Computed values

rev-vdW-DF2//r2SCAN+rVV10 predicts that the reaction Mg(C5H5)2(g) + NH2* → NH(MgC5H5)* + C5H6(g) (exchange with a surface group; the two bonds swap partners) at a surface Al atom on otherwise unpassivated AlN(10-10) surface (H adsorbed on a neighbouring N atom, 1.23 nm² slab cell) (remark: not checked against measurements) has a ΔE_rxn from the separated reactants to the separated products of 0.66 eV, a reaction energy excluding product desorption (separated reactants to adsorbed products) of -0.45 eV and a product desorption energy of 1.11 eV.
RPBE//rev-vdW-DF2 predicts that the reaction IrF6* → IrF5* + F* on Al/Ir-terminated IrAl(110) precovered with 7.8 H per nm² (1.02 nm² cell) (remark: the layer rearranges into a higher form than its reference, and a lower one may exist; the clean surface's value is doubtful) has a ΔE_TS relative to the clean surface (gas-phase reference for both) of -0.11 eV.
hybrid DFT (HSE06) gives Ga-site Fe with added H close to the a-SiO2/a-InGaZnO4 interface (depth in a-InGaZnO4 = 2.6 Å, relative to interface 1) (remark: one site in one model) a total spin moment in charge state +3 of 3 μB and a largest Hirshfeld atomic magnetic moment, on Fe, in charge state +3 of 2.49 μB.
BEEF-vdW + harmonic transition-state theory on rescaled rev-vdW-DF2 geometries and vibrations gives inward migration of O at the RuAl(100) surface with Al termination (weakest-bound atom of a 5.6 atoms/nm² O adlayer (4 per supercell), from its preferred adsorption site to its preferred subsurface site in the top 2.15 Å, others still adsorbed) (remark: not checked against measurements; rough, as the saddle is mainly a motion of other atoms; the saddle leads to a state with another adatom moved) a log10 k (k in s⁻¹) at 200 °C of -21.9, a log10 k (k in s⁻¹) at 300 °C of -15.9 and a log10 k (k in s⁻¹) at 400 °C of -11.7.
hybrid DFT (HSE06) gives gold at an interstitial site (Au_i) in alpha-quartz silica (remark: this charge state isn't settled) a d_min(Au–Si), q = -2 of 2.46 Å and a d_min(Au–Si), q = -3 of 2.40 Å.
BEEF-vdW on rev-vdW-DF2 geometries predicts that an ordered monolayer of C6H6O (R-OH → RO* + H*, R = phenyl, H* on a surface anion) on clean monoclinic ZrO2(-111) (remark: not checked against measurements; a small difference, which magnifies errors) has a ΔE per added molecule (2.25 → 4.51 molecules/nm², ΔE < 0 favorable) of -0.7 eV.
DFT (r2SCAN) gives a Ga atom (with a share of the trapped electrons; neighbours O at 1.92, 1.93 and 1.94 Å; nearest metal Zn at 2.45 Å; 1.74 Å from the defect) at an O vacancy (charge 0; the missing O was bonded to 1 In, 1 Ga and 1 Zn; nearest metals Ga at 1.7 Å, Zn at 1.8 Å, Zn at 2.6 Å, In at 2.9 Å and Ga at 3.7 Å) in amorphous mixed oxide of indium, gallium and zinc in the atomic proportions 2:1:2 (remark: not checked against measurements; a learned potential made the glass; with the core hole its sign may differ) a ΔE_B(Ga 1s, initial state) with respect to the pristine-film Ga average of -0.17 eV and an initial-state gallium 1s core-electron binding energy minus that of the same atom without the defect of -0.28 eV.
r2SCAN+rVV10 gives the 6-cation-layer rutile (P42/mnm) GeO2(110) slab in vacuum (2×1 lateral cell (36 Å²), no adsorbates, 1 substitutional Si at Ge sites, dopants in the film centre) (remark: not checked against measurements) a layer-resolved mean bond-vector change on doping, cation layer 1 from either surface, face-averaged of 0.01 Å, a layer-resolved mean bond-vector change on doping, cation layer 2 from either surface, face-averaged of 0.01 Å and a layer-resolved mean bond-vector change on doping, cation layer 3 from either surface, face-averaged of 0.03 Å.
r2SCAN + T-matrix and Boltzmann transport gives chromium at the zinc position (Cr_Zn) in ZnO (zinc oxide) (300 K, defect conc. 1E20/cm3, q = +2, 2 unpaired e⁻, relaxation-time approx., excl. free-carrier scattering) (remark: this method missed its lab check on dopants that give free carriers; the defect's scattering is probably a little low; leaves out scattering by the defect's spin or reorientation) a vibrational frequency below which modes carry 50% of the phonon heat flux of 1.9 THz and a mean free path below which phonons carry 50% of the heat of 130 nm.
TASK gives interstitial O near the interface of SiO2 on 4H-SiC(11-20) (7.4 Å into the 4H-SiC from interface 2, bonded to 1 C + 1 Si at charge 0, bonded to 4 Si at charge -2) (remark: one site in one model; one charge is only metastable; the same calculation in HSE06 missed its lab check) a defect level (0/-1) above E_V of 4H-SiC of 3.36 eV.
DFT (r2SCAN) predicts that an O vacancy in amorphous In2O3 (in cells of 150 atoms) (remark: a learned potential made the glass; probably too shallow; leaves out levels buried in the valence band; some of its traps are shallow in r2SCAN, and may ionise in a larger cell) has a site-to-site standard deviation of the filled Kohn-Sham defect level, q = 0 of 0.25 eV.
HSE06 on r2SCAN+rVV10 geometries predicts that antipolar orthorhombic (Pbca) Hf0.5Zr0.5O2 with Y on 6.25% of the cation sites and H on 3.12% of the anion sites (stress-free, one quasi-random Hf15Zr15Y2O62H2 cell) (remark: not checked against measurements) has a calculated band-gap energy (counting any defect levels) of 5.5 eV.